DFT results

The beryllium–vacancy complex (BeGa–VGa) in wurtzite gallium mononitride was studied in hybrid DFT (HSE06) (remark: Be_Ga–v_Ga(-4) may not be converged; Be_Ga–v_Ga can rearrange into a lower defect), where its pair binding energy (positive if bound) for Be<sub>Ga</sub>[-1] + V<sub>Ga</sub>[-3] ⇌ (Be<sub>Ga</sub>-V<sub>Ga</sub>)[-4] equals -1.26 eV.
Within hybrid DFT (HSE06), Mg on In's site next to a vacancy of In in bixbyite In2O3 (Ia-3) (remark: the host may rearrange around v_In(+1)) is found to have a pair binding energy (positive if bound) for Mg<sub>In</sub>[-1] + V<sub>In</sub>[+1] ⇌ (Mg<sub>In</sub>-V<sub>In</sub>)[0] of 1.15 eV.